Calculated properties

We ran HSE06 ΔSCF on r2SCAN+rVV10 geometries on an N atom (in C8H19N2OW; bonded to C and W, and to Ga of the surface) of the adsorbed product of the step O-W(NtBu)2(NMe2)* + H2O → O-W(NtBu)2(OH)* + HNMe2 (earlier: W(NtBu)2(NMe2)2 binds at O-H and loses NMe2 as HNMe2) on non-crystalline InGaZnO4 carrying 6.9 OH per nm² of surface (surface coverage 0.86 nm⁻²) (remark: not checked against measurements; one small patch, and a learned potential made the glass; the surface is metastable, as it has a lower form; the product may have lower forms) and found that its core-level N 1s binding-energy shift (relative to N bonded to C and W in gaseous W(NtBu)2(NMe2)2) is 0.11 eV.

When an N atom (bonded to 2 C and Hf, and to Ru of the surface; one of 2 alike) of intact adsorbed HfCp(NMe2)3 on pristine RuAl(110) (surface coverage 1.00 nm⁻²) is calculated with PBEsol ΔSCF on r2SCAN+rVV10 geometries (remark: not checked against measurements; partly dissociated, with a bond stretched by over 18%; at best metastable, as a reacted form is lower), the core-level N 1s binding-energy shift (relative to N bonded to 2 C and Hf in gaseous HfCp(NMe2)3, a mean over 3 such atoms, after adding the adsorbate-free surface's work function) is 0.46 eV.

When an N atom (bonded to 3 C and Al) of intact adsorbed AlH3(NMe3) on bare (110)-oriented molybdenum surface (surface coverage 0.89 nm⁻²) is calculated with r2SCAN ΔSCF on r2SCAN+rVV10 geometries (remark: not checked against measurements; at best metastable, as a reacted form is lower; the hole is probably overscreened in this small cell), the core-level N 1s binding-energy shift (relative to N bonded to 3 C and Al in gaseous AlH3(NMe3), after adding the adsorbate-free surface's work function) is 0.18 eV and the final-state (screening) part of the N 1s shift (relative to N bonded to 3 C and Al in gaseous AlH3(NMe3), after adding the adsorbate-free surface's work function) is -1.65 eV.

We ran PBEsol ΔSCF on r2SCAN+rVV10 geometries on an N atom (in C4H12GaN2; bonded to 2 C and Ga) of the adsorbed product of the step O-H* + Ga(NMe2)3 → O-Ga(NMe2)2* + HNMe2 on hydroxylated wz-ZnO(0001) (5.6 μ-OH nm⁻²) (surface coverage 0.92 nm⁻²) (remark: not checked against measurements; the slab has an unscreened polarization field; the product may have lower forms) and found that its core-level N 1s binding-energy shift (relative to N bonded to 2 C and Ga in gaseous Ga(NMe2)3) is -2.73 eV.

We ran HSE06 ΔSCF on r2SCAN+rVV10 geometries on an N atom (bonded to O and Si of the surface) of adsorbed atomic N on amorphous SiO2 with a surface Si-CH3 density of 4.1 nm⁻² (surface coverage 0.69 nm⁻²) (remark: not checked against measurements; one small patch, and a learned potential made the glass; at best metastable, as a reacted form is lower; a bond of the surface opens; less sure, as electrons probably drifted into a level that the hole pulls down; about the mean of a spin-split line) and found that its core-level N 1s binding-energy shift (relative to N bonded to 3 H in gaseous NH3) is -0.58 eV.

When an N atom (in C4H13HfN2O; bonded to 2 C and Hf) of the adsorbed product of the step O-Hf(NMe2)3* + H2O → O-Hf(NMe2)2(OH)* + HNMe2 (earlier: Hf(NMe2)4 binds at O-H and loses NMe2 as HNMe2) on hydroxylated m-ZrO2(-111) at a bridging OH coverage of 4.5 nm⁻² (surface coverage 0.75 nm⁻²) is calculated with r2SCAN ΔSCF on r2SCAN+rVV10 geometries (remark: not checked against measurements; the product may have lower forms), the core-level N 1s binding-energy shift (relative to N bonded to 2 C and Hf in gaseous Hf(NMe2)4) is -0.59 eV, the initial-state part of the N 1s shift (relative to N bonded to 2 C and Hf in gaseous Hf(NMe2)4) is 0.22 eV and the final-state (screening) part of the N 1s shift (relative to N bonded to 2 C and Hf in gaseous Hf(NMe2)4) is -0.81 eV.

We ran HSE06 ΔSCF on an N atom (bonded to 1 Ge at 1.87 Å and 3 Ga at 1.97 to 2.02 Å; bonded to the added Ge; 1.4 Å into the GaN from the interface at the Ga face (0001) of GaN) at a Ga dangling bond (backed by three N) with Ge in place of the Ga (charge +1; spin moment 1 μB; 0.7 Å into the GaN from the interface at the Ga face (0001) of GaN) in a stack of SiO2 on the polar faces of GaN (remark: atoms' shifts narrowly missed their lab check; one small model of the interface; the mean of any spin-split line) and found that its core-level N 1s binding-energy shift (relative to the mean line inside the GaN without the defect) is 0.64 eV.

When an N atom (bonded to 2 H and C, and to Ir of the surface) of intact adsorbed MeNH2 on bare (111)-oriented iridium surface (surface coverage 0.98 nm⁻²) is calculated with RPBE ΔSCF on r2SCAN+rVV10 geometries (remark: not checked against measurements), the core-level N 1s binding-energy shift (relative to N bonded to 2 H and C in gaseous MeNH2, after adding the adsorbate-free surface's work function) is 0.25 eV.

We ran r2SCAN ΔSCF on r2SCAN+rVV10 geometries on an N atom (in C10H30N5Ta; bonded to 2 C and Ta, and to Hf of the surface; N-C 1.47 Å, N-Ta 2.32 Å, N-surface Hf 2.16 Å) of reacted Ta(NMe2)5 (split into C8H24N4Ta (on Hf and O) and C2H6N (on Hf)) on bare monoclinic HfO2(001) (coverage 0.95 per nm²) (remark: not checked against measurements; the surface is metastable, as it has a lower form; includes a rearrangement of the slab; other products may be lower) and found that its core-level N 1s binding-energy shift (relative to N bonded to 2 C and Ta in gaseous Ta(NMe2)5, a mean over 5 such atoms) is 0.67 eV, its initial-state part of the N 1s shift (relative to N bonded to 2 C and Ta in gaseous Ta(NMe2)5, a mean over 5 such atoms) is 1.61 eV and its final-state (screening) part of the N 1s shift (relative to N bonded to 2 C and Ta in gaseous Ta(NMe2)5, a mean over 5 such atoms) is -0.94 eV.

We ran HSE06 ΔSCF on r2SCAN+rVV10 geometries on an N atom (in C2H8N, which has no bond to the surface; bonded to 2 H and 2 C; donating 2 H bonds to O) of reacted HNMe2 (turned into C2H8N (with H from the slab, with no bond to the surface)) on hydroxylated α-Al2O3(0001) surface with 5.1 terminal and 5.1 bridging OH groups per nm² (surface coverage 0.73 nm⁻²) (remark: not checked against measurements; other products may be lower) and found that its core-level N 1s binding-energy shift (relative to N bonded to H and 2 C in gaseous HNMe2) is 2.75 eV.

When Zn on Ga's site next to interstitial F in wurtzite GaN in P63mc (charge 0, atom: N with 1 F at 1.53 Å and 3 Ga at 1.94 to 2.00 Å, 1.5 Å from the defect) is calculated with r2SCAN ΔSCF (remark: such values missed their lab check; less sure, as charge may have moved towards the hole), the core-level N 1s binding-energy shift (relative to the perfect crystal) is 1.84 eV and the final-state (screening) part of the N 1s shift (relative to the perfect crystal) is -0.16 eV.

We ran RPBE ΔSCF on r2SCAN+rVV10 geometries on an N atom (bonded to 2 C and Hf) of intact adsorbed Hf(NEtMe)4 on bare (110)-oriented tungsten surface (surface coverage 0.67 nm⁻²) (remark: not checked against measurements; the hole is probably overscreened in this small cell; a charge-transfer final state, so the main line may lie higher) and found that its core-level N 1s binding-energy shift (relative to N bonded to 2 C and Hf in gaseous Hf(NEtMe)4, after adding the adsorbate-free surface's work function) is 0.09 eV.